Computed values

r2SCAN meta-GGA predicts that Ga5 In1 P3 Sb3 [P3m1] has a density ρ of 5.024 g/cm^3, an average nearest-neighbor distance ⟨dNN⟩ of 2.479 Å, a lattice parameter a of 4.142 Å, a lattice parameter c of 20.50 Å and an average distance from the Ga site to its 4 nearest neighbors of 2.528 Å.

r2SCAN meta-GGA gives Al1 Be2 Cu1 Te4 [I4̄2m] (pressurized to 1.5 GPa) (remark: without LO-TO splitting) a maximum zone-center phonon frequency (no LO-TO splitting) of 480 cm^-1.

MACE-MPA-0+D3(BJ) (machine-learned potential) gives ordered In₀.₅Ga₀.₅S₀.₅Se₀.₅ [P6₃mc] (applied [11̄00]–[0001] shear of +1.5%) (remark: without LO-TO splitting) a maximum zone-center phonon frequency (no LO-TO splitting) of 286 cm^-1.

HSE03 predicts that ordered Cd₀.₅Mg₀.₅Se₀.₂₅Te₀.₇₅ [P3m1] has a calculated Eg^dir of 1.864 eV.